Computed values

Formula & Symmetry & Case & Method & Remark & Dilatation ΔV/V [%] \\
\hline
Pb$_2$HgSe$_3$ & No. 164 & at 1.5 GPa & GGA-PBE & - & -2.781 \\
Ag$_2$In & No. 194 & at 2.5 GPa & GGA-PBE & - & -3.123 \\
Li13Sn5 & P-3m1 & at 9 GPa & r²SCAN & - & -17.95 \\
ordered In$_{0.125}$Ga$_{0.5}$Al$_{0.375}$Sb & No. 160 & at 2 GPa & GGA-PBEsol & - & -3.539 \\
YLaCo$_2$Si$_2$ & No. 99 & at 2 GPa & GGA-PBEsol & - & -2.455 \\
Rb$_4$PCl & No. 187 & at 1 GPa & GGA-PBEsol & - & -6.793 \\
ordered CdS$_{0.75}$Se$_{0.25}$ & No. 156 & at 4 GPa & GGA-PBE & - & -6.532 \\
norsethite BaMgC$_2$O$_6$ & No. 167 & at 8 GPa & GGA-PBE & - & -9.785 \\
Pb$_2$Si$_3$CGe$_4$ & No. 160 & at 4.5 GPa & GGA-PBEsol & - & -6.138 \\
RuFe$_2$Pd & No. 123 & at 2 GPa & GGA-PBEsol & doubtful & -1.012 \\
Pb$_2$ScBiO$_6$ & No. 123 & at 3 GPa & GGA-PBE & - & -2.364 \\
SnZnS$_2$ & No. 187 & at 1.5 GPa & rev-vdW-DF2 & - & -6.341 \\
Pd$_2$Ge & No. 194 & at 6 GPa & GGA-PBE & - & -3.635 \\
NaScO$_2$ & No. 141 & at 4.5 GPa & GGA-PBEsol & - & -3.390 \\
BaAl4 & I4/mmm & at 2 GPa & r²SCAN & - & -3.405 \\
ordered In$_{0.25}$Sc$_{0.25}$Al$_{0.5}$N & No. 156 & at 3 GPa & GGA-PBE & - & -1.853 \\
Ge$_3$C & No. 156 & at 8 GPa & DFT-LDA & - & -6.890 \\
NbZr$_3$O$_8$ & No. 139 & at 3 GPa & r²SCAN & - & -1.107 \\
ordered PbS$_{0.2}$Te$_{0.8}$ & No. 139 & at 2 GPa & GGA-PBE & - & -4.459 \\
NaBiS2 & R-3m & at 3 GPa & GGA-PBEsol & - & -5.884 \\
CrNiSe2 & P-3m1 & at 5 GPa & GGA-PBEsol & - & -4.176 \\
TaNb$_3$VN$_5$ & No. 160 & at 2 GPa & r²SCAN & - & -0.641 \\
CeNiSn & No. 194 & at 1.5 GPa & r²SCAN & - & -1.787 \\
BaAl2SnO6 & P4/mmm & at 8 GPa & GGA-PBEsol & - & -4.091 \\
Ta3Co8Al & R3m & at 10 GPa & GGA-PBE & - & -3.944 \\
LiTaO3 & R-3c & at 4 GPa & GGA-PBEsol & - & -2.336 \\
GeSi$_3$C$_3$Sn & No. 156 & at 4 GPa & rev-vdW-DF2 & - & -3.336 \\
Al2LuO6Y & R32, #155 & under an applied pressure of 3 GPa & r²SCAN & - & -1.349 \\
β-Si$_3$N$_4$ & No. 176 & at 2.5 GPa & GGA-PBEsol & - & -1.006 \\
scheelite-type KTcO$_4$ & - & at 12 GPa & GGA-PBE & - & -24.76 \\
ZnSiN$_2$ & No. 187 & at 3 GPa & r2SCAN+rVV10 & - & -3.711 \\
ScGaO$_3$ & No. 161 & at 5 GPa & GGA-PBE & - & -2.759 \\